Computed values

Si_Zr substitutional defect in amorphous Ru50Zr50 (averaged over sites) was studied in RPBE on r²SCAN geometries (remark: the same calculation in r2SCAN missed its lab check; a learned potential made the glass; only 1 site gave a value; sites were chosen for an easy hop of the host's atom), where its activation energy of the vacancy hop relative to Zr's own (barrier difference less binding) equals -0.13 eV.